| Compound | Case | Method | Remark | Oxygen-17 quadrupolar coupling C_Q [MHz] |
|---|---|---|---|---|
| amorphous InGaZnO4 (cooled at 270 K/ps) | O atom (bonded to 2 Ga; to 1 In and 2 Ga without the defect; 3.45 Å from the defect) at an O vacancy (charge +2; the missing O was bonded to 1 In and 2 Zn; nearest metals Zn at 2.6 Å, Zn at 2.7 Å, In at 3.1 Å, Zn at 3.5 Å and Ga at 3.6 Å) | HSE06 on r²SCAN geometries | such values missed their lab check; a learned potential made the glass; includes a lasting rearrangement of the glass | 4.44 |